Calculated properties

α-aluminum oxide, Cl substituting for O (ClO), charge +1; r²SCAN; displacement of Cl from the lattice site 0.15 Å
zinc blende gallium(III) arsenide, Cl substituting for As (ClAs), charge +2; r²SCAN; displacement of Cl from the lattice site 0.00 Å
zinc blende aluminium phosphide, Cl substituting for P (ClP), charge +2; r²SCAN; displacement of Cl from the lattice site 0.00 Å